Calculated properties

TaPd2Au6 (C2/m) was studied in MS-B86bl (remark: doubtful), where its density of electronic states g(E) within roughly 0.2 eV on either side of the Fermi level equals 0.472 states/eV per atom.
Within PBEsol, AuGaZr (#186) is found to have a density of electronic states g(E) within roughly 0.2 eV on either side of the Fermi level of 0.318 states/eV per atom, an isotropic shear modulus μ (Hill approximation) of 68.89 GPa, a Hill-averaged Young's modulus of 177.0 GPa, an elastic stiffness constant C11 of 247.8 GPa, an elastic stiffness constant C12 of 122.5 GPa and an elastic stiffness constant C13 of 82.66 GPa.
The (001) surface of FeSi2 (P4/mmm) (10.2 Å film) was studied in TM, where its density of electronic states g(E) within roughly 0.2 eV on either side of the Fermi level equals 0.483 states/eV per atom.
A (100)-oriented surface of Mg2SrZn2 (#139) (6.6 Å thick film) was studied in optB88-vdW, where its density of electronic states g(E) within roughly 0.2 eV on either side of the Fermi level equals 0.643 states/eV per atom.
A (11-20)-oriented surface of Ge2LaNi2Zr (#164) (4.2 Å thick film) was studied in r²SCAN, where its density of electronic states g(E) within roughly 0.2 eV on either side of the Fermi level equals 0.917 states/eV per atom.
The (110) surface of Ag2Cu3Al8 (Cmmm) (20.5 Å film) was studied in r²SCAN+SOC, where its density of electronic states g(E) within roughly 0.2 eV on either side of the Fermi level equals 0.258 states/eV per atom.
A (110)-oriented surface of ORuZr3 (#63) (9.4 Å thick film) was studied in HSE12, where its density of electronic states g(E) within roughly 0.2 eV on either side of the Fermi level equals 0.514 states/eV per atom.
CN2Nb2Zr (#164) was studied in HSE06, where its density of electronic states g(E) within roughly 0.2 eV on either side of the Fermi level equals 0.320 states/eV per atom.
The (10-11) surface of PdAu2 (R-3m) (6.1 Å film) was studied in PBEsol, where its density of electronic states g(E) within roughly 0.2 eV on either side of the Fermi level equals 0.578 states/eV per atom.
Within PBEsol, a (100)-oriented surface of CFeLaN (#129) (7.2 Å thick film) is found to have a density of electronic states g(E) within roughly 0.2 eV on either side of the Fermi level of 0.524 states/eV per atom.
Within PBEsol, a (101)-oriented surface of NbRh (#123) (4.6 Å thick film) (remark: doubtful: the cells may differ in a second way, such as a distortion that only some of them made, so their differences needn't come from the stated change) is found to have a density of electronic states g(E) within roughly 0.2 eV on either side of the Fermi level of 1.259 states/eV per atom.
A (10-10)-oriented surface of Mg2MnNi3 (#194) (4.2 Å thick film) was studied in r²SCAN, where its density of electronic states g(E) within roughly 0.2 eV on either side of the Fermi level equals 0.608 states/eV per atom, its spin polarization near E_F equals -42.37 % and its maximum local spin moment equals 3.659 μ_B.
A thin film exposing the (010) face of Ag2FeLa5 (film thickness ~12 Å, plane indexed on the ordered lattice, Y replacing the outermost La atoms) was studied in r²SCAN, where its density of electronic states g(E) within roughly 0.2 eV on either side of the Fermi level equals 0.986 states/eV per atom.
Within HSE06, a (0001)-oriented surface of CaMg3 (#194) (10.6 Å thick film) (remark: doubtful) is found to have a density of electronic states g(E) within roughly 0.2 eV on either side of the Fermi level of 0.490 states/eV per atom.
A (010)-oriented surface of Hf2NiSi2 (#12) (3.8 Å thick film) was studied in r²SCAN+rVV10, where its density of electronic states g(E) within roughly 0.2 eV on either side of the Fermi level equals 0.651 states/eV per atom.
MgRuIn2 (Cmcm) was studied in SG4, where its density of electronic states g(E) within roughly 0.2 eV on either side of the Fermi level equals 0.312 states/eV per atom.
Within PBEsol, a thin film exposing the (0001) face of Pd3Rh2 (~11 Å thick ({111} of the parent cubic lattice), outermost Rh replaced by Co) is found to have a density of electronic states g(E) within roughly 0.2 eV on either side of the Fermi level of 1.253 states/eV per atom, a spin polarization near E_F of -66.13 % and a maximum local spin moment of 2.053 μ_B.
1T-CS2Ta2 was studied in HSE12, where its density of electronic states g(E) within roughly 0.2 eV on either side of the Fermi level equals 0.214 states/eV per atom.
Within r²SCAN+SOC, the (101) surface of LaAu2Ag2 (I4/mmm) (11.5 Å film) is found to have a density of electronic states g(E) within roughly 0.2 eV on either side of the Fermi level of 0.455 states/eV per atom.
Within LDA, a (110) film of Sc2HfGa (about 9 Å thick (on the ordered crystal's own axes), with Pb for the outermost Ga) is found to have a density of electronic states g(E) within roughly 0.2 eV on either side of the Fermi level of 1.113 states/eV per atom.
Within optB86b-vdW, a (100)-oriented surface of Au2MgSc2 (#127) (19.1 Å thick film) (remark: doubtful: the cells may differ in a second way, such as a distortion that only some of them made, so their differences needn't come from the stated change) is found to have a density of electronic states g(E) within roughly 0.2 eV on either side of the Fermi level of 0.787 states/eV per atom.
Within r²SCAN+SOC, the (100) surface of TaRuCu2 (I4/mmm) (5.4 Å film) is found to have a density of electronic states g(E) within roughly 0.2 eV on either side of the Fermi level of 0.846 states/eV per atom.
A (010)-oriented surface of Co5IrSc6 (#65) (13.1 Å thick film) was studied in vdW-DF-cx, where its density of electronic states g(E) within roughly 0.2 eV on either side of the Fermi level equals 0.825 states/eV per atom and its maximum local spin moment equals 0.494 μ_B.
Within HSE06, a (11-20)-oriented surface of AlBa2Zn (#160) (8.9 Å thick film) is found to have a density of electronic states g(E) within roughly 0.2 eV on either side of the Fermi level of 0.903 states/eV per atom.
Within r²SCAN, CoTi4Zr (#123) is found to have a density of electronic states g(E) within roughly 0.2 eV on either side of the Fermi level of 0.946 states/eV per atom, a spin polarization near E_F of -3.29 % and a maximum local spin moment of 1.192 μ_B.
Within r²SCAN, a (10-11)-oriented surface of Pd4Rh (#166) (9.4 Å thick film) is found to have a density of electronic states g(E) within roughly 0.2 eV on either side of the Fermi level of 1.882 states/eV per atom.
Within PBEsol, NbTi5 (#38) is found to have a density of electronic states g(E) within roughly 0.2 eV on either side of the Fermi level of 1.362 states/eV per atom.
A (10-10)-oriented surface of Al3PdSc3Si2 (#189) (22.8 Å thick film) was studied in PBEsol, where its density of electronic states g(E) within roughly 0.2 eV on either side of the Fermi level equals 0.387 states/eV per atom.
Within HSE06, a (11-20)-oriented surface of AgBa2Si (#160) (4.6 Å thick film) (remark: doubtful) is found to have a density of electronic states g(E) within roughly 0.2 eV on either side of the Fermi level of 0.550 states/eV per atom.
Within TASK, the (10-10) surface of ScPdGa (P-62m) (12.6 Å film) is found to have a density of electronic states g(E) within roughly 0.2 eV on either side of the Fermi level of 0.489 states/eV per atom.
A (110)-oriented surface of CrGaRuV (#216) (4.2 Å thick film) was studied in PBEsol (remark: doubtful), where its density of electronic states g(E) within roughly 0.2 eV on either side of the Fermi level equals 0.793 states/eV per atom, its spin polarization near E_F equals -13.65 % and its maximum local spin moment equals 2.553 μ_B.
PdPtSb2 (#164) was studied in v2-sregTM, where its density of electronic states g(E) within roughly 0.2 eV on either side of the Fermi level equals 0.502 states/eV per atom and its avg. Fermi velocity v_F equals 6.871 10⁵ m/s.